When Li$_2$ScHfN$_3$ in P2/m, #10 is calculated with hybrid DFT (HSE06), the computed energy band gap is 2.0 eV.